DFT results

Crystal & Case & Theory & Remark & Result \\
\hline
Ru(0001) with no preadsorbed species & band of the symmetric Si-Cl stretch of Cl bonded to Ru and Si (mixed with the Ru-Si stretch of Si bonded to three Cl and Ru; one mode per cell) at the reacting site after the step SiCl4 → SiCl3* + Cl*, 1.0 nm² cell & rev-vdW-DF2 & the product may have lower forms & ⟨d⟩ of the stretching bonds 2.200 Å \\
(101)-oriented alpha-cristobalite SiO2 with 4.9 Q3 Si-OH surface sites per nm² & band of the Si-O stretch of OH bonded to Si (mixed with the bend of OH bonded to Si; the lower in wavenumber of 2 such; one mode per cell) at the reacting site after the step O-HfCl3* + H2O → O-HfCl2(OH)* + HCl (earlier: HfCl4 binds at O-H and loses Cl as HCl), 1.6 nm² cell & rev-vdW-DF2 & the product may have lower forms & ⟨d⟩ of the stretching bonds 1.628 Å \\
β-Si3N4(0001) (NH2: 6.0 nm⁻², NH: 6.0 nm⁻²) & band of the antisymmetric N-H stretch of weakly hydrogen-bonded NH2 bonded to Si (5 modes per cell) at the reacting site after the step N-H* + MoF6 → N-MoF5* + HF, 1.5 nm² cell & rev-vdW-DF2 & other bonds also changed, which the equation doesn't show; the product may have lower forms & ⟨d⟩ of the stretching bonds 1.020 Å \\
bare Ir(111) & band of the symmetric Ir-N stretch of N bonded to two C and two Ir (mixed with the motion of the slab's own bonds; one mode per cell) at the reacting site before the step NMe2* + H* → HNMe2 (earlier: HNMe2 dissociates at a bond to H), 1.0 nm² cell & rev-vdW-DF2 & - & ⟨d⟩ of the stretching bonds 2.137 Å \\
H/Si(110) (H-capped everywhere but the reacting site) & band of the Si-Si stretch of SiH3 bonded to Si (mixed with the motion of the slab's own bonds; one mode per cell) at the reacting site after the step SiH3CH3(g) → SiH3* + CH3* (at two bonded surface atoms (bare Si and bare Si)), 1.3 nm² cell & r²SCAN+rVV10 & the product may have lower forms & ⟨d⟩ of the stretching bonds 2.356 Å; bond-projected interatomic force constant in Cartesian coordinates 8.3 eV/Å² \\
Mo(110) with no preadsorbed species & band of the W-C stretch of C bonded to three Mo, O and W (one mode per cell) at the reacting site after the step W(CO)6 → W(CO)5* + CO*, 1.1 nm² cell & r²SCAN+rVV10 & the product may have lower forms & ⟨d⟩ of the stretching bonds 2.121 Å; bond-projected interatomic force constant in Cartesian coordinates 4.6 eV/Å²; share of the assigned vibration in the band 14 % \\
hydroxylated m-HfO2(-111) surface (OH coverage: 2.3 nm⁻² terminal, 2.3 nm⁻² bridging) & band of the Mo-C stretch of C bonded to Mo and O (mixed with the skeletal bend at C bonded to Mo and O; the lower in wavenumber of 2 such; one mode per cell) at the reacting site after the step Mo(CO)6 → Mo(CO)5* + CO, 1.3 nm² cell & r²SCAN+rVV10 & the product may have lower forms & ⟨d⟩ of the stretching bonds 2.069 Å; bond-projected interatomic force constant in Cartesian coordinates 2.6 eV/Å²; share of the assigned vibration in the band 54 % \\
Rh(111) with no preadsorbed species & band of the C-O stretch of CO bonded to three Rh (one mode per cell) at the reacting site after the step CoCp(CO)2 → Co(C5H5)(CO)* + CO*, 1.0 nm² cell & r²SCAN+rVV10 & the product may have lower forms & ⟨d⟩ of the stretching bonds 1.191 Å; bond-projected interatomic force constant in Cartesian coordinates 73.4 eV/Å² \\
InGaZnO4 (amorphous, surface OH: 6.9 nm⁻²) & band of the O-H stretch of hydrogen-bonded OH bonded to Ga and In (the lower in wavenumber of 2 such; one mode per cell) at the reacting site before the step O-H* + O-WF5* → (O)2WF4* + HF (earlier: WF6 binds at O-H and loses F as HF), 1.2 nm² cell & rev-vdW-DF2 & one small patch, and a learned potential made the glass & ⟨d⟩ of the stretching bonds 1.002 Å \\
hydroxylated (10-10)-oriented wurtzite ZnO surface with 3.0 × 10¹⁴ terminal OH, 3.0 × 10¹⁴ bridging OH and 3.0 × 10¹⁴ H2O per cm² & band of the Zn-O stretch of OH bonded to Zn (4 modes per cell), 1.3 nm² cell & rev-vdW-DF2 & - & ⟨d⟩ of the stretching bonds 1.946 Å \\